Simulation summary

Compound & Symmetry & Case & Theory & Remark & Formation energy [eV] \\
\hline
CuSc4Mg3 & P4/mmm & neutral Mg vacancy (VMg) (12-fold site), pure-element reservoirs, 32-atom supercell & optPBE-vdW & doubtful: it includes the strain energy of another functional's geometry & 1.73 \\